Compound; Symmetry; System; Method; Remark; Result
rock-salt tin antimonide; Fm-3m; r2SCAN-optimized geometry; HSE06 hybrid DFT; without dispersion, so weakly bound layers or chains may lie too far apart; ρ₀λ product (constant mean free path approximation) 9.96 ×10⁻¹⁶ Ω m²
Heusler ScNi2Ga; -; -; HSE06 hybrid DFT; "not checked against measurements; this method has a lower state, which isn't used"; ρ₀λ product (constant mean free path approximation) 8.57 ×10⁻¹⁶ Ω m²
D022 Al3Hf; I4/mmm; D022 structure; RPBE; not checked against measurements; "ρ₀λ product along a (constant mean free path approximation) 15.1 ×10⁻¹⁶ Ω m²; ρλ along the c axis at constant λ 16.4 ×10⁻¹⁶ Ω m²; direction-averaged ρ₀λ product (constant mean free path approximation) 15.5 ×10⁻¹⁶ Ω m²"
ZrNi4P2; P4_2/mnm; r2SCAN-optimized geometry; r2SCAN meta-GGA; -; "ρ₀λ product along a (constant mean free path approximation) 12.7 ×10⁻¹⁶ Ω m²; ρλ along the c axis at constant λ 10.7 ×10⁻¹⁶ Ω m²; ρ_0λ from the directionally averaged conductivity in the constant-mean-free-path approximation 12.0 ×10⁻¹⁶ Ω m²"